According to GGA-PBE, Al3 Cu2(10-10) [P-3m1] (7.2 Å thick film) has a surface energy γ of 1.4 J m⁻². When SiO2 (quartz, P3121) is measured, the mean surface energy is 0.78 J/m² (powder). According to GGA-PBEsol, alpha-quartz silicon(IV) oxide(0001) [P3_121] (12.7 Å thick film) has a surface energy γ of 2.3 J m⁻². At the SCAN level, Ge1 Hf1 O4(10-10) [P6_3mc] (5.2 Å thick film) (remark: doubtful: it includes the strain energy of another functional's geometry) shows a surface energy γ of 1.3 J m⁻². At the PET-OMat-S (machine-learned potential) level, ordered WGe0.5Si1.5(010) [Amm2] (6.9 Å thick film) shows a surface energy γ of 1.9 J m⁻². At the GGA-PBEsol level, Co1 Fe1 Pd1(100) [I4mm] (5.8 Å thick film) (remark: doubtful: it includes the strain energy of another functional's geometry) shows a surface energy γ of 2.0 J m⁻². At the MACE-MPA-0 (machine-learned potential) level, the (010) surface of orthorhombic ZnGeN2 [Pna21] (6.4 Å film) shows a surface energy γ of 1.6 J m⁻². According to PBEsol+D3, 4H-zinc(II) sulfide(10-10) (16.7 Å thick film) (remark: doubtful: it includes the strain energy of another functional's geometry) has a surface energy γ of 0.9 J m⁻². According to GGA-PBEsol, B2 IrAl(110) (6.3 Å thick film) has a surface energy γ of 2.2 J m⁻². At the GGA-PBEsol level, a (11-20) slab of silver aluminum ditelluride (AgAlTe2) [P3m1] (4.4 Å thick film) shows a surface energy γ of 0.2 J m⁻². At the GGA-PBEsol level, the (010) surface of HfZrO4 [Pc] (10.1 Å film) shows a surface energy γ of 1.9 J m⁻². According to MACE-MPA-0+D3(BJ) (machine-learned potential), c-boron monophosphide(110) (6.4 Å thick film) has a surface energy γ of 2.2 J m⁻². At the DFT-LDA level, L10 PdPt(101) (11.2 Å thick film) (remark: doubtful: it includes the strain energy of another functional's geometry) shows a surface energy γ of 2.1 J m⁻². At the GGA-PBEsol level, As1 B1 In2 P2(100) [I-4m2] (5.7 Å thick film) shows a surface energy γ of 0.6 J m⁻². According to PET-OMAD-S (machine-learned potential), ordered Pt2Ge0.5Si0.5(100) [C2/m] (13.3 Å thick film) has a surface energy γ of 1.4 J m⁻². At the rSCAN level, the (11-20) surface of GaAlNAs [P3m1] (7.2 Å film) (remark: doubtful: it includes the strain energy of another functional's geometry) shows a surface energy γ of 0.2 J m⁻². According to r²SCAN, rock-salt barium monoselenide(110) [Fm-3m] (6.9 Å thick film) has a surface energy γ of 0.7 J m⁻². According to PET-OMAD-S (machine-learned potential), Ba1 Li4 N2(110) [I4_1/amd] (4.1 Å thick film) has a surface energy γ of 1.2 J m⁻². According to PBEsol+D3, cubic boron monoarsenide(110) (6.8 Å thick film) (remark: doubtful: it includes the strain energy of another functional's geometry) has a surface energy γ of 2.0 J m⁻². At the MACE-MPA-0+D3(BJ) (machine-learned potential) level, the (100) surface of Mg5CdO6 [C2/m] (9.2 Å film) shows a surface energy γ of 2.6 J m⁻². At the GGA-PBE level, a (11-20) slab of strontium cerium oxide (SrCeO3) [P3m1] (7.7 Å thick film) shows a surface energy γ of 0.7 J m⁻². According to PET-OMAD-S (machine-learned potential), the (11-20) surface of B2NP [R3m] (8.7 Å film) has a surface energy γ of 0.7 J m⁻². At the r²SCAN level, the (001) surface of rutile SnO2 [P42/mnm] (8.0 Å film) (remark: doubtful: it includes the strain energy of another functional's geometry) shows a surface energy γ of 2.2 J m⁻². According to GGA-PBEsol, rhombohedral tetraaluminium tricarbide(10-11) (11.5 Å thick film) (remark: doubtful: it includes the strain energy of another functional's geometry) has a surface energy γ of 1.7 J m⁻². At the GGA-PBE level, Ca2 N3 V1(001) [C2/c] (11.5 Å thick film) (remark: doubtful: it includes the strain energy of another functional's geometry) shows a surface energy γ of 1.1 J m⁻². According to GGA-PBEsol, Mg1 Zr1(11-20) [R-3m] (10.6 Å thick film) has a surface energy γ of 1.5 J m⁻². At the r²SCAN level, C1 Mo1 N1 Ta1(11-20) [P-6m2] (10.8 Å thick film) shows a surface energy γ of 1.4 J m⁻². According to DFT-LDA, C2 Na2 Pt1(11-20) [P-3m1] (6.8 Å thick film) (remark: doubtful: it includes the strain energy of another functional's geometry) has a surface energy γ of 0.5 J m⁻². According to PET-OMat-S (machine-learned potential), C14 Mg2Y(10-10) (15.6 Å thick film) has a surface energy γ of 0.8 J m⁻². According to DFT-LDA, Ga2 Ge1 O7 Si1(010) [Cm] (12.2 Å thick film) (remark: doubtful: it includes the strain energy of another functional's geometry) has a surface energy γ of 1.8 J m⁻². When Ag (Fm-3m) is measured, the mean surface energy is 1.14 J/m². At the GGA-PBE level, the (11-20) surface of hcp Ag [P63/mmc] (8.8 Å film) shows a surface energy γ of 0.8 J m⁻². According to DFT-LDA, ordered MoAs0.5P0.5(100) [Pmn2_1] (9.9 Å thick film) (remark: doubtful: it includes the strain energy of another functional's geometry) has a surface energy γ of 2.1 J m⁻². According to DFT-LDA, a (100) slab of copper silver sulfide (AgCuS) [Cmcm] (5.8 Å thick film) (remark: doubtful: it includes the strain energy of another functional's geometry) has a surface energy γ of 0.5 J m⁻².